First-principles data

| crystal | space group | functional | polycrystalline shear wave velocity [km s⁻¹] | Debye temperature Θ_D from the average sound velocity [K] |
|---|---|---|---|---|
| Pd6InSn7 | Cm | PET-OMAD-S (machine-learned potential) | 1.749 | 214.0 |
| monoclinic As3 Fe2 Pt2 Sb1 Zr4 | C2 | MACE-MPA-0 (machine-learned potential) | 2.383 | 300.7 |
| HgZn2CdS4 | Pm | DFT-r2SCAN | 2.088 | 247.5 |
| Ti4Ru2NiPtBi4 | I-4 | MACE-MPA-0 (machine-learned potential) | 1.650 | 203.5 |